Calculated properties

La3Mg4Sn4 (Immm, No. 71) by r2SCAN => theoretical band gap in the presence of spin-orbit coupling 0.00 eV
lithium hydrogen phosphate (Pmn2_1, No. 31) by r2SCAN => a-axis hole mass m_h,a 2.7 m_e, hole effective mass along c 7.5 m_e, m*_h,b 12 m_e
NaBa4B3N6 (Im-3m) by HSE06 => theoretical min. direct gap 3.73 eV, theoretical band gap in the presence of spin-orbit coupling 3.14 eV
Mg2Ag2Bi (P4/mbm, No. 127) by r2SCAN => ⟨V_Bader⟩(Mg) 7.1 Å^3, ⟨V_Bader⟩(Ag) 29.2 Å^3, ⟨V_Bader⟩(Bi) 33.0 Å^3
Cr2Os3Ir3 (Pm, No. 6) by r2SCAN => magnitude of the spin contribution to the chromium magnetic moment in the presence of SOC 1.34 μ_B
Er4(Te4O10)(SO4)4 (P-1, No. 2) by r2SCAN => 45 component of the elastic stiffness tensor in Voigt notation -0.9 GPa, 46 component of the elastic stiffness tensor in Voigt notation -0.4 GPa, 56 component of the elastic stiffness tensor in Voigt notation -0.2 GPa
Mg4Pt3 (R-3m) by r2SCAN => unscreened Drude plasma energy 5.13 eV, smallest principal value of unscreened ħω_p 4.40 eV, lowest-energy plasmon 12.72 eV, −ε′/ε″ (633 nm) 0.60, solar-weighted absorptance of an optically thick sample 31 %, daylight transmission at 10 nm thickness 26 %
Ac4O2Se3F2 (P-3m1, No. 164) by r2SCAN shifted to the HSE06 gap => static refractive index n(0) 2.20, ion-clamped dielectric constant 4.84, n at 589 nm 2.28, Δn(λ → ∞) 0.064, refractive-index anisotropy at 589 nm 0.072, Abbe number V_d 20